Simulation summary

| Formula | Symmetry | Theory | Result |
|---|---|---|---|
| Mn(BF4)F | Pnma | r²SCAN+U | weighted surface energy of the Wulff shape 0.26 J/m^2; largest {hkl} Wulff area fraction 54 %; Wulff shape flatness 1.18; elongation of the equilibrium crystal habit 1.39; sphericity Ψ of the equilibrium particle shape 0.867; E<sub>f</sub> of a 5 nm nanoparticle -2.998 eV/atom |
| InNb6Te8 | P-6 | r2SCAN meta-GGA | ΔE<sub>f</sub> -0.51 eV/atom |